DFT results

* NpB6 (Pm-3m): r2SCAN imaginary part of the dielectric constant due to interband transitions at 0.5 eV 11, imaginary part of the dielectric constant due to interband transitions at 0.75 eV 24, imaginary part of the dielectric constant due to interband transitions at 1 eV 29, imaginary part of the dielectric constant due to interband transitions at 1.25 eV 30, imaginary part of the dielectric constant due to interband transitions at 1.5 eV 17, imaginary part of the dielectric constant due to interband transitions at 2 eV 13
* Ti3BiTe (No. 11): r2SCAN density of states at the Fermi level 0.58 per eV per atom
* Li4AgGaAl2 (No. 115): r2SCAN formation enthalpy -0.29 eV/atom
* BaAc2NpN5 (Immm): r2SCAN mean Bader charge on barium atoms 1.46 e, mean Bader charge on actinium atoms 1.99 e, mean Bader charge on neptunium atoms 2.36 e, mean Bader charge on nitrogen atoms -1.56 e
* CsSi(P2O7)F (No. 4): r²SCAN shifted to the HSE06 gap refractive index in the long-wavelength limit 1.55, high-frequency dielectric constant ε∞ 2.39, optical constant n at 589 nm 1.55, Δn (long-wavelength limit) 0.008, double refraction for 589 nm light 0.008, Abbe no. 89
* Co7Sb2O12 (C2): r²SCAN+U mean atomic volume 11.4 A^3/atom
* CaMo2Ge2C (No. 123): r2SCAN imaginary part of the dielectric constant due to interband transitions at 3 eV 14, imaginary part of the dielectric constant due to interband transitions at 5 eV 8.5
* Li2CaMoCl8 (No. 2): r²SCAN+U+rVV10 maximum sphere-projected spin moment 1.45 μB
* La2CoZn16 (No. 160): r2SCAN electron occupation of the 3d subshell per zinc atom 10, occupied Zn 3d band centre relative to EF -7.56 eV
* Al2Sn(BO3)2F2 (I41/amd): r2SCAN EFG Vzz (B) 2.54 ×10²¹ V/m², (Vxx − Vyy)/Vzz at the B site 0.02, magnitude of e²qQ/h at the B site 2.49 MHz, highest B NQR frequency 1.24 MHz, EFG Vzz (F) 9.46 ×10²¹ V/m², (Vxx − Vyy)/Vzz at the F site 0.32
* GdFe4B (No. 191): r2SCAN electron occupation of the 5d subshell per gadolinium atom 2.4, occupied Gd 5d band centre relative to EF -2.63 eV, electron occupation of the 4f subshell per gadolinium atom 7.0, occupied Gd 4f band centre relative to EF -4.79 eV, electron occupation of the 3d subshell per iron atom 6.7, occupied Fe 3d band centre relative to EF -2.60 eV
* MgIn (No. 8): r2SCAN electron occupation of the 5s subshell per indium atom 1.5, occupied In 5s band centre relative to EF -5.14 eV, electron occupation of the 5p subshell per indium atom 2.6, occupied In 5p band centre relative to EF -3.04 eV
* Mg2Rh3Te (No. 164): r2SCAN real part of the dielectric function at 633 nm 1.6, imaginary part of the dielectric function at 633 nm 19
* La5Sn3 (No. 193): r2SCAN electron occupation of the 5d subshell per lanthanum atom 2.0, occupied La 5d band centre relative to EF -1.43 eV, electron occupation of the 4f subshell per lanthanum atom 0.1, occupied La 4f band centre relative to EF -1.08 eV, electron occupation of the 5s subshell per tin atom 1.4, occupied Sn 5s band centre relative to EF -6.86 eV
* RhPt6Sb (No. 123): r2SCAN ρλ figure of merit along the worst transport axis 23.2 ×10⁻¹⁶ Ω m²
* Hf2CoZn (P4/mmm): r2SCAN modulus of elasticity in shear 61.4 GPa, elastic modulus (E) 160 GPa, Poisson ratio (ν) 0.30, mass density 11.9 g/cm3, bulk modulus B 135 GPa, universal anisotropy index A^U 0.49
* NbV2Ga (No. 123): r2SCAN theoretical band gap 0.00 eV
* Tl2CuS6 (No. 15): r²SCAN+rVV10 formation enthalpy -0.12 eV/atom
* TlNbH2Cl8 (P-1): r²SCAN+rVV10 electron occupation of the 6s subshell per thallium atom 2.0, occupied Tl 6s band center relative to the valence band maximum -2.51 eV, electron occupation of the 6p subshell per thallium atom 0.7, electron occupation of the 4d subshell per niobium atom 3.4, electron occupation of the 1s subshell per hydrogen atom 0.4, occupied H 1s band center relative to the valence band maximum -5.02 eV
* InGaO3 II: r2SCAN conduction-band effective mass 0.23 m_e
* Mo3Zn3C (No. 227): r2SCAN imaginary part of the dielectric constant due to interband transitions at 3 eV 22, imaginary part of the dielectric constant due to interband transitions at 5 eV 11
* LaCu2InSi (No. 129): r2SCAN ρλ figure of merit along the worst transport axis 19.2 ×10⁻¹⁶ Ω m²
* Sc3PdGe3 (No. 12): r2SCAN incompressibility 107 GPa
* TiNi3Zn2 (No. 123): r2SCAN magnitude of e²qQ/h at the Zn site 1.18 MHz, highest Zn NQR frequency 0.353 MHz